HSEsol run on CuIn15Te8S16 (Cm) finished: largest atom-resolved magnetic moment = 0.41 μB, net magnetization = 0.02 T